r²SCAN with HSE06 band edges gives Ba on Ti's site in anatase TiO2 [I41/amd] (in the growth that favours it most, with chemical potentials relative to the elements of -6.29 eV for Ba and -7.8 eV for Ti) (remark: not converged with the cell's size; not checked against measurements) a formation energy with Fermi level at valence band top (charge 0) of 6.45 eV, a formation energy with Fermi level at valence band top (charge -1) of 8.76 eV, a formation energy with Fermi level at valence band top (charge -2) of 10.31 eV and a formation energy with Fermi level in mid gap of 6.45 eV.

r²SCAN with HSE06 band edges predicts that a Ba-for-Si substitution (Ba_Si) in 3C-carborundum (under the most favourable growth conditions for the dopant, Δμ_Ba = -0.53 eV and Δμ_Si = -0.52 eV relative to the elemental phases) (remark: not converged with the cell's size; not checked against measurements) has a formation energy with Fermi level at valence band top (charge +2) of 7.14 eV, a formation energy with Fermi level at valence band top (charge +1) of 8.13 eV, a formation energy with Fermi level at valence band top (charge 0) of 9.59 eV, a formation energy with Fermi level at valence band top (charge -1) of 11.49 eV, a formation energy with Fermi level at valence band top (charge -2) of 14.09 eV and a formation energy with Fermi level in mid gap of 9.24 eV.

HSE06 gives W on Pb's site in Pb2ZrTiO6 [R3m] (on the 3a site with 9 O neighbours at a mean 2.77 Å, with the pure elements as reservoirs) (remark: a hybrid suits this metal reservoir poorly; not checked against measurements) a formation energy with Fermi level at valence band top (charge -3) of 12.40 eV and a formation energy with Fermi level at valence band top (charge -4) of 16.02 eV.

r²SCAN with HSE06 band edges gives a B-for-Ce substitution (B_Ce) in ceria (cerium(IV) oxide) [Fm-3m] (μ_B − μ_B(elemental) = 0 eV, μ_Ce − μ_Ce(elemental) = 0 eV) (remark: not checked against measurements) a formation energy with Fermi level at valence band top (charge +3) of 3.61 eV, a formation energy with Fermi level at valence band top (charge +2) of 5.93 eV, a formation energy with Fermi level at valence band top (charge +1) of 7.00 eV, a formation energy with Fermi level at valence band top (charge 0) of 8.51 eV, a formation energy with Fermi level at valence band top (charge -1) of 9.41 eV and a formation energy with Fermi level in mid gap of 7.59 eV.

r²SCAN with HSE06 band edges predicts that Cd on a lattice site (Cd_Ge) in diamond-cubic germanium [Fd-3m] (under the most favourable growth conditions for the dopant, Δμ_Cd = 0 eV and Δμ_Ge = 0 eV relative to the elemental phases) (remark: an unsure finite-size correction; not checked against measurements) has a formation energy with Fermi level at valence band top (charge 0) of 1.74 eV, a formation energy with Fermi level at valence band top (charge -1) of 1.93 eV, a formation energy with Fermi level at valence band top (charge -2) of 2.32 eV and a formation energy with Fermi level in mid gap of 1.55 eV.

HSE06 gives an interstitial Fe atom (Fe_i) in B-tantalum(V) oxide [C2/c] (Δμi = 0 for all elements, relative to the elemental phases) (remark: a lower state may be missing; an unsure finite-size correction; a hybrid suits this metal reservoir poorly; not checked against measurements) a formation energy with Fermi level at valence band top (charge +6) of -10.93 eV.

r²SCAN with HSE06 band edges gives a N-for-O substitution (N_O) in tetragonal hafnium dioxide (under the most favourable growth conditions for the dopant, Δμ_N = -1.03 eV and Δμ_O = -3.99 eV relative to the elemental phases) (remark: an unsure finite-size correction; not checked against measurements) a formation energy with Fermi level at valence band top (charge +5) of -7.55 eV.

HSE06 predicts that Ni on Mo's site in 2H-MoS2 [P63/mmc] (with the pure elements as reservoirs) (remark: a hybrid suits this metal reservoir poorly; not checked against measurements) has a formation energy with Fermi level at valence band top (charge 0) of 4.90 eV and a formation energy with Fermi level at valence band top (charge -4) of 9.29 eV.

r²SCAN+rVV10 with HSE06 band edges predicts that an interstitial C atom (C_i) in monoclinic arsenic(III) telluride (at the chemical-potential limit giving the lowest formation energy, Δμ(C) = 0 eV (elemental reference)) (remark: a lower state may be missing; not checked against measurements) has a formation energy with Fermi level at valence band top (charge +4) of 2.62 eV, a formation energy with Fermi level at valence band top (charge +3) of 2.87 eV, a formation energy with Fermi level at valence band top (charge +2) of 2.80 eV, a formation energy with Fermi level at valence band top (charge +1) of 3.10 eV, a formation energy with Fermi level at valence band top (charge 0) of 3.70 eV and a formation energy with Fermi level in mid gap of 3.48 eV.

HSE06 gives Cr on Sc's site in ScAl7N8 [Cm] (an ordered alloy, with the pure elements as reservoirs) (remark: a hybrid suits this metal reservoir poorly; not checked against measurements) a formation energy with Fermi level at valence band top (charge -2) of 11.96 eV.

r²SCAN with HSE06 band edges gives a Cr-for-Al substitution (Cr_Al) in α-aluminium oxide [R-3c] (under the most favourable growth conditions for the dopant, Δμ_Cr = 0 eV and Δμ_Al = -2.13 eV relative to the elemental phases) (remark: an unsure finite-size correction; not checked against measurements) a formation energy with Fermi level at valence band top (charge +3) of -2.92 eV.

r²SCAN with HSE06 band edges + a polaron self-interaction correction gives Sn on Se's site in zinc-blende ZnSe [F-43m] (in the growth that favours it most, with chemical potentials relative to the elements of 0 eV for Sn and -1.7 eV for Se) (remark: not checked against measurements) a formation energy with Fermi level at valence band top (charge -1) of 4.09 eV.

r²SCAN with HSE06 band edges predicts that an interstitial Au atom (Au_i) in wurtzite aluminium nitride [P63mc] (at the chemical-potential limit giving the lowest formation energy, Δμ(Au) = 0 eV (elemental reference)) (remark: a lower state may be missing; not checked against measurements) has a formation energy with Fermi level at valence band top (charge +1) of 5.61 eV, a formation energy with Fermi level at valence band top (charge 0) of 9.84 eV, a formation energy with Fermi level at valence band top (charge -1) of 14.11 eV, a formation energy with Fermi level at valence band top (charge -2) of 20.16 eV, a formation energy with Fermi level at valence band top (charge -3) of 26.25 eV and a formation energy with Fermi level in mid gap of 8.41 eV.

r²SCAN with HSE06 band edges gives a C-for-Al substitution (C_Al) in CuAu-I Ga0.5Al0.5As (alloy with ordered site occupancies, growth conditions best suited to forming the defect, μ_C − μ_C(elemental) = 0 eV, μ_Al − μ_Al(elemental) = -1.25 eV) (remark: not checked against measurements) a formation energy with Fermi level at valence band top (charge +1) of 3.08 eV, a formation energy with Fermi level at valence band top (charge 0) of 4.32 eV, a formation energy with Fermi level at valence band top (charge -1) of 5.81 eV, a formation energy with Fermi level at valence band top (charge -2) of 7.98 eV, a formation energy with Fermi level at valence band top (charge -3) of 10.13 eV and a formation energy with Fermi level in mid gap of 4.01 eV.

r²SCAN with HSE06 band edges + a polaron self-interaction correction gives a Sr-for-Ga substitution (Sr_Ga) in beta-gallia [C2/m] (4i site, CN = 6 (O), d_avg = 2.00 Å, optimal growth limit for incorporation, with μ_Sr − μ_Sr(elemental) = -5.75 eV and μ_Ga − μ_Ga(elemental) = -3.57 eV) (remark: not converged with the cell's size; not checked against measurements) a formation energy with Fermi level at valence band top (charge 0) of 4.00 eV.

r²SCAN+rVV10 with HSE06 band edges gives an interstitial Ar atom (Ar_i) in 2H-tungsten(IV) sulfide [P63/mmc] (at the chemical-potential limit giving the lowest formation energy, Δμ(Ar) = 0 eV (elemental reference)) (remark: a lower state may be missing; not converged with the cell's size; not checked against measurements) a formation energy with Fermi level at valence band top (charge 0) of 3.91 eV and a formation energy with Fermi level in mid gap of 3.91 eV.

r²SCAN with HSE06 band edges predicts that an Al-for-Zr substitution (Al_Zr) in m-zirconium oxide (under the most favourable growth conditions for the dopant, Δμ_Al = -6.62 eV and Δμ_Zr = -9.04 eV relative to the elemental phases) (remark: not checked against measurements) has a formation energy with Fermi level at valence band top (charge +1) of 1.60 eV, a formation energy with Fermi level at valence band top (charge 0) of 2.91 eV, a formation energy with Fermi level at valence band top (charge -1) of 3.88 eV and a formation energy with Fermi level in mid gap of 1.27 eV.

r²SCAN with HSE06 band edges predicts that an interstitial Mg atom (Mg_i) in c-boron monophosphide (at the chemical-potential limit giving the lowest formation energy, Δμ(Mg) = -0.91 eV (elemental reference)) (remark: a lower state may be missing; not checked against measurements) has a formation energy with Fermi level at valence band top (charge +2) of 4.12 eV, a formation energy with Fermi level at valence band top (charge +1) of 5.76 eV and a formation energy with Fermi level in mid gap of 6.08 eV.

r²SCAN+rVV10 with HSE06 band edges gives interstitial Pd in 2H-WSe2 [P63/mmc] (in the growth that favours it most, with chemical potentials relative to the elements of -0.07 eV for Pd) (remark: a lower state may be missing; not checked against measurements) a formation energy with Fermi level at valence band top (charge 0) of 1.68 eV and a formation energy with Fermi level in mid gap of 1.68 eV.

r²SCAN with HSE06 band edges predicts that Mo on Li's site in ferroelectric LiNbO3 [R3c] (in the growth that favours it most, with chemical potentials relative to the elements of 0 eV for Mo and -2.19 eV for Li) (remark: not checked against measurements) has a formation energy with Fermi level at valence band top (charge +3) of -9.87 eV, a formation energy with Fermi level at valence band top (charge +2) of -6.66 eV, a formation energy with Fermi level at valence band top (charge +1) of -2.71 eV, a formation energy with Fermi level at valence band top (charge 0) of 1.35 eV and a formation energy with Fermi level at valence band top (charge -1) of 5.36 eV.

r²SCAN+rVV10 with HSE06 band edges predicts that a H-for-S substitution (H_S) in greenockite (cadmium(II) sulfide) (under the most favourable growth conditions for the dopant, Δμ_H = -0.71 eV and Δμ_S = -1.57 eV relative to the elemental phases) (remark: not checked against measurements) has a formation energy with Fermi level at valence band top (charge +1) of 0.49 eV, a formation energy with Fermi level at valence band top (charge -1) of 4.51 eV and a formation energy with Fermi level in mid gap of 1.61 eV.

r²SCAN with HSE06 band edges + a hydrogenic model with r²SCAN's band mass predicts that a F-for-N substitution (F_N) in anosovite-type tritantalum pentanitride (8f site, CN = 3 (Ta), mean bond length 2.01 Å, elemental-referenced Δμ_F = -3.83 eV and Δμ_N = -1.02 eV) (remark: not checked against measurements) has a formation energy with Fermi level at valence band top (charge +1) of -1.20 eV and a formation energy with Fermi level at valence band top (charge 0) of 1.07 eV.

r²SCAN+rVV10 with HSE06 band edges gives a Sb-for-Zn substitution (Sb_Zn) in cubic zinc telluride (under the most favourable growth conditions for the dopant, Δμ_Sb = 0 eV and Δμ_Zn = -0.85 eV relative to the elemental phases) (remark: the defect may not keep this charge in a larger cell; an unsure finite-size correction; not checked against measurements) a formation energy with Fermi level at valence band top (charge +3) of 1.08 eV.

r²SCAN with HSE06 band edges + a polaron self-interaction correction predicts that an Er-for-Si substitution (Er_Si) in quartz (silicon(IV) oxide) [P3221] (under the most favourable growth conditions for the dopant, Δμ_Er = -8.44 eV and Δμ_Si = -6.86 eV relative to the elemental phases) (remark: not converged with the cell's size; the guest's 4f shell is frozen; not checked against measurements) has a formation energy with Fermi level at valence band top (charge 0) of 3.98 eV.

r²SCAN+rVV10 with HSE06 band edges gives a Na-for-B substitution (Na_B) in h-boron nitride (under the most favourable growth conditions for the dopant, Δμ_Na = -0.05 eV and Δμ_B = -1.77 eV relative to the elemental phases) (remark: not converged with the cell's size; not checked against measurements) a formation energy with Fermi level at valence band top (charge 0) of 5.93 eV, a formation energy with Fermi level at valence band top (charge -1) of 8.71 eV, a formation energy with Fermi level at valence band top (charge -2) of 12.40 eV and a formation energy with Fermi level in mid gap of 5.93 eV.

r²SCAN+rVV10 with HSE06 band edges predicts that a H-for-Se substitution (H_Se) in gamma-indium(II) selenide (Wyckoff 3a site with 3 In neighbours, mean distance 2.65 Å, under the most favourable growth conditions, Δμ_H = -0.71 eV and Δμ_Se = -1.31 eV relative to the elemental phases) (remark: not checked against measurements) has a formation energy with Fermi level at valence band top (charge +1) of 1.73 eV, a formation energy with Fermi level at valence band top (charge 0) of 2.42 eV, a formation energy with Fermi level at valence band top (charge -1) of 3.09 eV, a formation energy with Fermi level at valence band top (charge -2) of 4.98 eV and a formation energy with Fermi level in mid gap of 2.31 eV.

r²SCAN with HSE06 band edges predicts that an interstitial Ag atom (Ag_i) in zinc-blende Ge0.5Si0.5 (at the chemical-potential limit giving the lowest formation energy, Δμ(Ag) = 0 eV (elemental reference)) (remark: a lower state may be missing; not checked against measurements) has a formation energy with Fermi level at valence band top (charge +1) of 1.95 eV and a formation energy with Fermi level in mid gap of 2.49 eV.

r²SCAN with HSE06 band edges predicts that an interstitial B atom (B_i) in beta-trisilicon tetranitride (at the chemical-potential limit giving the lowest formation energy, Δμ(B) = -0.51 eV (elemental reference)) (remark: a lower state may be missing; an unsure finite-size correction; not checked against measurements) has a formation energy with Fermi level at valence band top (charge +3) of 0.17 eV and a formation energy with Fermi level at valence band top (charge -3) of 19.05 eV.

r²SCAN with HSE06 band edges predicts that a Li-for-Mg substitution (Li_Mg) in periclase (magnesium monoxide) (under the most favourable growth conditions for the dopant, Δμ_Li = -2.42 eV and Δμ_Mg = -4.85 eV relative to the elemental phases) (remark: not checked against measurements) has a formation energy with Fermi level at valence band top (charge -1) of 2.45 eV and a formation energy with Fermi level in mid gap of -0.82 eV.

r²SCAN with HSE06 band edges gives an Y-for-Ge substitution (Y_Ge) in ordered Ge0.25Si0.75 [P-4m2] (alloy with ordered site occupancies, growth conditions best suited to forming the defect, μ_Y − μ_Y(elemental) = -2.07 eV, μ_Ge − μ_Ge(elemental) = 0 eV) (remark: not converged with the cell's size; not checked against measurements) a formation energy with Fermi level at valence band top (charge 0) of 4.69 eV, a formation energy with Fermi level at valence band top (charge -1) of 4.83 eV, a formation energy with Fermi level at valence band top (charge -2) of 6.30 eV and a formation energy with Fermi level in mid gap of 4.37 eV.

r²SCAN+rVV10 with HSE06 band edges predicts that an interstitial B atom (B_i) in rhombohedral dibismuth tritelluride [R-3m] (at the chemical-potential limit giving the lowest formation energy, Δμ(B) = 0 eV (elemental reference)) (remark: a lower state may be missing; not checked against measurements) has a formation energy with Fermi level at valence band top (charge +3) of 0.99 eV, a formation energy with Fermi level at valence band top (charge +2) of 1.66 eV, a formation energy with Fermi level at valence band top (charge +1) of 1.92 eV, a formation energy with Fermi level at valence band top (charge -3) of 5.60 eV and a formation energy with Fermi level in mid gap of 2.25 eV.

r²SCAN+rVV10 with HSE06 band edges gives a Rh-for-Sn substitution (Rh_Sn) in romarchite (tin(II) oxide) (under the most favourable growth conditions for the dopant, Δμ_Rh = -1.33 eV and Δμ_Sn = 0 eV relative to the elemental phases) (remark: an unsure finite-size correction; the defect may not keep this charge in a larger cell; not checked against measurements) a formation energy with Fermi level at valence band top (charge +1) of 4.61 eV.